Simulation summary

The (001) surface plane of BaTiO<sub>3</sub> in C2/c (8.9 Å film) was studied in HISS, where its electron affinity equals 1.25 eV. Experimentally, BaTiO3 (P4mm) has an electron affinity of 3.82 eV.
The (110) surface of KF in Pm-3m (9.0 Å film) was studied in LDA, where its electron affinity equals 0.94 eV.
Within HSE06, the (11-20) surface plane of TiSi<sub>2</sub>C<sub>3</sub> in P3m1 (7.8 Å film) is found to have an electron affinity of 3.70 eV.
Within PBEsol, the (001) surface of AgSbS2 in P2/c (10.8 Å film) is found to have an electron affinity of 4.19 eV.
A (110) film of BaPdTe (about 11 Å thick (on the ordered crystal's own axes), with Ca for the outermost Ba) was studied in LDA, where its electron affinity equals 3.39 eV.
Within HSE06, the (100) surface plane of trirutile ZnTa<sub>2</sub>O<sub>6</sub> (4.7 Å film) is found to have an electron affinity of 3.65 eV.
A (10-10) film of Ba<sub>2</sub>TiMnSe<sub>6</sub> (about 12 Å thick, with S for the outermost Se) was studied in HSE06 (remark: doubtful), where its electron affinity equals 4.03 eV.
Within PBEsol, the (11-20) surface plane of ordered In<sub>0.25</sub>Al<sub>0.75</sub>As<sub>0.5</sub>Sb<sub>0.5</sub> in P3m1 (8.5 Å film) is found to have an electron affinity of 3.89 eV.
Within HISS+SOC, a sheet of La<sub>2</sub>PbI<sub>2</sub> in P-3m1 (2 layers) is found to have an electron affinity of 4.05 eV.
A sheet of InGeTe<sub>3</sub> in R-3 (1 layer) was studied in rVV10, where its electron affinity equals 4.66 eV.
Within HSE06, the (001) surface of CaCuO2 in Cmcm (3.8 Å film) is found to have an electron affinity of 3.82 eV.
Within r2SCAN+D3(BJ), the (100) surface plane of BaLaNO in Pca2<sub>1</sub> (3.7 Å film) is found to have an electron affinity of 1.04 eV.
Within LDA, the (001) surface of Rb4OBr2 in I4/mmm (8.5 Å film) is found to have an electron affinity of 1.32 eV.
Within r²SCAN, a (11-20) film of HgZn<sub>2</sub>S<sub>3</sub> (about 8 Å thick (on the ordered crystal's own axes), with Se for the outermost S) is found to have an electron affinity of 4.05 eV.
Within r²SCAN, the (001) surface plane of Ca<sub>3</sub>CrN<sub>3</sub> in Cmcm (7.5 Å film) is found to have an electron affinity of 2.68 eV.
Within PBEsol, the (10-10) surface of Zn6S5Se in P31m (5.7 Å film) is found to have an electron affinity of 3.43 eV.
The (100) surface plane of ordered Mg<sub>0.2</sub>Hg<sub>0.4</sub>Zn<sub>0.4</sub>Te in Imm2 (4.4 Å film) was studied in r²SCAN, where its electron affinity equals 3.45 eV.
The (010) surface plane of Li<sub>3</sub>AlGa<sub>2</sub>O<sub>6</sub> in Cm (9.2 Å film) was studied in HSE12, where its electron affinity equals 3.32 eV.
The (100) surface of CoI2O6 in P21 (10.8 Å film) was studied in r²SCAN, where its electron affinity equals 3.82 eV.
The (010) surface plane of ordered AlAs<sub>0.5</sub>Sb<sub>0.5</sub> in Pmc2<sub>1</sub> (7.2 Å film) was studied in r2SCAN+D3(BJ), where its electron affinity equals 3.93 eV.
The (11-20) surface of LiSrP in P63/mmc (10.9 Å film) was studied in rVV10, where its electron affinity equals 2.78 eV.
Within optB86b-vdW, the (100) surface plane of BeAs<sub>2</sub> in P2<sub>1</sub>/c (8.4 Å film) is found to have an electron affinity of 4.06 eV.
A neutral selenium vacancy (site 1 of 4) in a sheet of ordered Sn<sub>0.75</sub>Ge<sub>0.25</sub>SSe (36-atom cell) was studied in rev-vdW-DF2, where its electron affinity equals 5.31 eV.
A sheet of Nb2Sn3S7Se3 in Cm (1 layer) was studied in HSE06+D3(BJ) (remark: doubtful: this k-mesh is coarse for a metal), where its electron affinity equals 5.40 eV.
Within HSEsol, a sheet of CrSeBr in P3m1 (2 layers) (remark: doubtful) is found to have an electron affinity of 4.03 eV.
The (100) surface of CdAs2 in Pna21 (10.3 Å film) was studied in mBEEF, where its electron affinity equals 3.53 eV.
Within r²SCAN, the (010) surface plane of Pb<sub>4</sub>SnSTe<sub>4</sub> in Cm (4.6 Å film) is found to have an electron affinity of 3.48 eV.
Within PBEsol, the (101) surface plane of KGaPo<sub>2</sub> in I4/mcm (5.5 Å film) is found to have an electron affinity of 2.91 eV.
Within N12-SX, the (001) surface plane of ordered Sr<sub>0.8</sub>Ca<sub>0.2</sub>O in I4/m (7.6 Å film) is found to have an electron affinity of 0.97 eV.
The (001) surface plane of GeSi<sub>5</sub> in P2/c (12.3 Å film, hydrogen-capped) was studied in PBEsol, where its electron affinity equals 3.94 eV.
Within r²SCAN, the (100) surface plane of CsCu<sub>2</sub>Cl<sub>2</sub>I in P2<sub>1</sub>/m (7.1 Å film) is found to have an electron affinity of 1.93 eV.
Within LDA, the (100) surface plane of YAsO in Imm2 (3.9 Å film) is found to have an electron affinity of 3.70 eV.